| Compound | Case | Functional | Result |
|---|---|---|---|
| beta-Ga₂O₃ | complex of Ge substituting for Ga and Mg substituting for Ga (Ge_Ga–Mg_Ga), charge +1, spin 1/2, on the Ga site with 4 O at a mean 1.84 Å and the Ga site with 6 O at a mean 2.00 Å, about C1 symmetry | r2SCAN on HSE06 geometries | net spin on all the Ga atoms -0.03 electrons; net spin on all the Ge atoms 0.00 electrons; net spin on all the Mg atoms 0.00 electrons; net spin on all the O atoms 1.03 electrons |
| GaN | complex of Mg substituting for Ga and Mg substituting for Ga (Mg_Ga–Mg_Ga), charge -1, spin 1/2, about Cs symmetry | r2SCAN on HSE06 geometries | net spin on all the Ga atoms -0.03 electrons; net spin on all the Mg atoms 0.02 electrons; net spin on all the N atoms 1.00 electrons |